lead diselenide (No. 58)
functional: r²SCAN+rVV10 shifted to the HSE06 gap
refractive index at long wavelengths: 3.42
electronic permittivity: 11.7
refractive index at 589 nm: 3.09
birefringence at long wavelengths: 1.046
birefringence at 589 nm: 1.701
onset of direct absorption at 1 per μm: 1.09 eV

K2Cr2SiSe6 (C2/m)
functional: r²SCAN+rVV10 shifted to the HSE06 gap
refractive index at long wavelengths: 2.65
electronic permittivity: 7.05
refractive index at 589 nm: 3.10
birefringence at long wavelengths: 0.362
birefringence at 589 nm: 0.721
onset of direct absorption at 1 per μm: 2.25 eV

aluminum monosulfide (No. 194)
functional: r²SCAN+rVV10 shifted to the HSE06 gap
refractive index at long wavelengths: 2.36
electronic permittivity: 5.57
refractive index at 589 nm: 2.51
birefringence at long wavelengths: 0.137
birefringence at 589 nm: 0.194
onset of direct absorption at 1 per μm: 3.18 eV

Hg2CdTe2S (Cmc21)
functional: r²SCAN+rVV10 shifted to the HSE06 gap
refractive index at long wavelengths: 3.04
electronic permittivity: 9.23
refractive index at 589 nm: 3.15
birefringence at long wavelengths: 0.064
birefringence at 589 nm: 0.016
onset of direct absorption at 1 per μm: 0.72 eV

Sr2MnAmO6 (No. 225)
functional: r²SCAN+U shifted to the HSE06 gap
refractive index at long wavelengths: 2.35
electronic permittivity: 5.51
refractive index at 589 nm: 2.56
onset of direct absorption at 1 per μm: 2.85 eV
calculated onset above band gap: 0.67 eV
onset of direct absorption at 10 per μm: 2.92 eV

Ca3Tm2UN6 (No. 12)
functional: r²SCAN shifted to the HSE06 gap
refractive index at long wavelengths: 2.51
electronic permittivity: 6.28
refractive index at 589 nm: 2.68
birefringence at long wavelengths: 0.116
birefringence at 589 nm: 0.150
Abbe number: 9.6

C14H14CuN4O6 (P-1)
functional: r²SCAN+rVV10 shifted to the HSE06 gap
refractive index at long wavelengths: 1.74
electronic permittivity: 3.04
refractive index at 589 nm: 1.80
birefringence at long wavelengths: 0.270
birefringence at 589 nm: 0.346
Abbe number: 15

PtAuF6 (No. 15)
functional: r²SCAN shifted to the HSE06 gap
refractive index at long wavelengths: 1.89
electronic permittivity: 3.57
refractive index at 589 nm: 2.39
birefringence at long wavelengths: 0.224
birefringence at 589 nm: 0.670
onset of direct absorption at 1 per μm: 2.00 eV

KPbBiCl6 (No. 163)
functional: r²SCAN+rVV10 shifted to the HSE06 gap
refractive index at long wavelengths: 1.89
electronic permittivity: 3.58
refractive index at 589 nm: 1.95
birefringence at long wavelengths: 0.041
birefringence at 589 nm: 0.046
Abbe number: 21

Rb5TlI6 (No. 12)
functional: r²SCAN shifted to the HSE06 gap with spin–orbit coupling
refractive index at long wavelengths: 1.80
electronic permittivity: 3.26
refractive index at 589 nm: 1.86
birefringence at long wavelengths: 0.001
birefringence at 589 nm: 0.001
Abbe number: 18

Cu2RuO5 (P4mm)
functional: r²SCAN+rVV10 shifted to the HSE06 gap
refractive index at long wavelengths: 2.09
electronic permittivity: 4.38
refractive index at 589 nm: 2.24
birefringence at long wavelengths: 0.348
birefringence at 589 nm: 0.495
Abbe number: 8.0

zinc hexafluorogermanate (No. 148)
functional: r²SCAN shifted to the HSE06 gap
refractive index at long wavelengths: 1.46
electronic permittivity: 2.13
refractive index at 589 nm: 1.47
birefringence at long wavelengths: 0.001
birefringence at 589 nm: 0.001
Abbe number: 97

Ba2Ca2As2O (No. 139)
functional: r²SCAN+rVV10 shifted to the HSE06 gap
refractive index at long wavelengths: 2.72
electronic permittivity: 7.38
refractive index at 589 nm: 2.94
birefringence at long wavelengths: 0.194
birefringence at 589 nm: 0.008
onset of direct absorption at 1 per μm: 1.10 eV

BeCN2 (No. 8)
functional: r²SCAN+rVV10 shifted to the HSE06 gap
refractive index at long wavelengths: 2.00
electronic permittivity: 3.99
refractive index at 589 nm: 2.05
birefringence at long wavelengths: 0.501
birefringence at 589 nm: 0.546
Abbe number: 26

ZnSc2VO6 (No. 1)
functional: r²SCAN+U shifted to the HSE06 gap
refractive index at long wavelengths: 2.11
electronic permittivity: 4.45
refractive index at 589 nm: 2.17
birefringence at long wavelengths: 0.121
birefringence at 589 nm: 0.135
Abbe number: 21

Mn2ThO6 (No. 12)
functional: r²SCAN+U shifted to the HSE06 gap
refractive index at long wavelengths: 2.42
electronic permittivity: 5.84
refractive index at 589 nm: 2.75
birefringence at long wavelengths: 0.268
birefringence at 589 nm: 0.807
onset of direct absorption at 1 per μm: 2.22 eV

Nb3TeI4Cl3 (P3m1)
functional: r²SCAN+rVV10 shifted to the HSE06 gap
refractive index at long wavelengths: 2.75
electronic permittivity: 7.56
refractive index at 589 nm: 2.99
birefringence at long wavelengths: 0.415
birefringence at 589 nm: 0.142
onset of direct absorption at 1 per μm: 1.57 eV

AgInZrSe3 (No. 11)
functional: r²SCAN+rVV10 shifted to the HSE06 gap
refractive index at long wavelengths: 3.37
electronic permittivity: 11.3
refractive index at 589 nm: 4.37
birefringence at long wavelengths: 0.334
birefringence at 589 nm: 1.473
onset of direct absorption at 1 per μm: 1.11 eV

AgSeF5 (Cc)
functional: r²SCAN shifted to the HSE06 gap
refractive index at long wavelengths: 1.64
electronic permittivity: 2.70
refractive index at 589 nm: 1.66
birefringence at long wavelengths: 0.136
birefringence at 589 nm: 0.146
Abbe number: 46

CrZrVO6 (No. 102)
functional: r²SCAN+U shifted to the HSE06 gap
refractive index at long wavelengths: 2.60
electronic permittivity: 6.76
refractive index at 589 nm: 3.00
birefringence at long wavelengths: 0.143
birefringence at 589 nm: 0.129
onset of direct absorption at 1 per μm: 2.26 eV

K2Na3TlCl6 (C2/m)
functional: r²SCAN+rVV10 shifted to the HSE06 gap
refractive index at long wavelengths: 1.69
electronic permittivity: 2.86
refractive index at 589 nm: 1.72
birefringence at long wavelengths: 0.020
birefringence at 589 nm: 0.021
Abbe number: 32

NaIn2AcBr6 (R3)
functional: r²SCAN+rVV10 shifted to the HSE06 gap
refractive index at long wavelengths: 1.95
electronic permittivity: 3.79
refractive index at 589 nm: 2.02
birefringence at long wavelengths: 0.028
birefringence at 589 nm: 0.030
Abbe number: 17

K3HBrCl (No. 11)
functional: r²SCAN+rVV10 shifted to the HSE06 gap
refractive index at long wavelengths: 1.58
electronic permittivity: 2.49
refractive index at 589 nm: 1.60
birefringence at long wavelengths: 0.009
birefringence at 589 nm: 0.011
Abbe number: 33

CuPdF4 (No. 14)
functional: r²SCAN shifted to the HSE06 gap
refractive index at long wavelengths: 1.85
electronic permittivity: 3.43
refractive index at 589 nm: 1.97
birefringence at long wavelengths: 0.205
birefringence at 589 nm: 0.220
Abbe number: 6.1

C15H12N2O2 (No. 4)
functional: r²SCAN+rVV10 shifted to the HSE06 gap
refractive index at long wavelengths: 1.87
electronic permittivity: 3.48
refractive index at 589 nm: 1.95
birefringence at long wavelengths: 0.465
birefringence at 589 nm: 0.574
Abbe number: 13

Cs3Tb2DyTe6 (No. 12)
functional: r²SCAN+rVV10 shifted to the HSE06 gap
refractive index at long wavelengths: 2.48
electronic permittivity: 6.13
refractive index at 589 nm: 2.77
birefringence at long wavelengths: 0.113
birefringence at 589 nm: 0.212
onset of direct absorption at 1 per μm: 2.79 eV

Ba2Mg2Sb2O (P63/mmc)
functional: r²SCAN+rVV10 shifted to the HSE06 gap
refractive index at long wavelengths: 2.77
electronic permittivity: 7.68
refractive index at 589 nm: 3.42
birefringence at long wavelengths: 0.320
birefringence at 589 nm: 0.673
onset of direct absorption at 1 per μm: 2.17 eV

Na2SbO(OH)5 (No. 2)
functional: r²SCAN shifted to the HSE06 gap
refractive index at long wavelengths: 1.62
electronic permittivity: 2.62
refractive index at 589 nm: 1.64
birefringence at long wavelengths: 0.034
birefringence at 589 nm: 0.035
Abbe number: 54

PmCuPBr (No. 166)
functional: r²SCAN+rVV10 shifted to the HSE06 gap
refractive index at long wavelengths: 3.00
electronic permittivity: 8.99
refractive index at 589 nm: 3.54
birefringence at long wavelengths: 0.099
birefringence at 589 nm: 0.142
onset of direct absorption at 1 per μm: 1.81 eV

KCaInCl6 (No. 163)
functional: r²SCAN+rVV10 shifted to the HSE06 gap
refractive index at long wavelengths: 1.66
electronic permittivity: 2.77
refractive index at 589 nm: 1.69
birefringence at long wavelengths: 0.015
birefringence at 589 nm: 0.016
Abbe number: 41

TbBe3P3 (No. 148)
functional: r²SCAN shifted to the HSE06 gap
refractive index at long wavelengths: 3.30
electronic permittivity: 10.9
refractive index at 589 nm: 4.31
birefringence at long wavelengths: 0.355
birefringence at 589 nm: 0.742
onset of direct absorption at 1 per μm: 1.68 eV

RbK2TeF (No. 123)
functional: r²SCAN+rVV10 shifted to the HSE06 gap
refractive index at long wavelengths: 1.90
electronic permittivity: 3.61
refractive index at 589 nm: 1.99
birefringence at long wavelengths: 0.020
birefringence at 589 nm: 0.029
Abbe number: 13